SiH<sub>4</sub> (monosilane) (space group C2/c, no. 15), at 2 GPa by HSE06+D3 -> onset of the high-absorption region (α ≥ 10/μm) 7.709 eV, spectral reflectance at 589 nm 6.348 %, index of refraction n for 589 nm light 1.674, extinction coefficient at 589 nm 0.000, index of refraction n for 193 nm light 2.022, extinction coefficient at 193 nm 0.000
Cu<sub>4</sub>Co (space group P4<sub>2</sub>/m, no. 84) by EAM (force field) -> isotropic shear modulus μ (Hill approximation) 53.78 GPa, Hill-averaged Young's modulus 142.0 GPa, elastic tensor component C<sub>11</sub> 190.5 GPa, elastic tensor component C<sub>12</sub> 94.12 GPa, elastic tensor component C<sub>13</sub> 112.8 GPa, elastic tensor component C<sub>33</sub> 166.6 GPa
ZnLi<sub>2</sub>Br<sub>2</sub>I<sub>2</sub> (space group P1, no. 1), -1% uniaxial strain along [010] by HSE06+BSE -> binding energy of the first direct exciton 0.651 eV, spectral position of the lowest-energy bright exciton 3.892 eV, n<sub>BSE</sub>(589 nm) 2.053
LaPdPb2 (space group Cmcm) by BEEF-vdW -> calculated bandgap energy 0.00 eV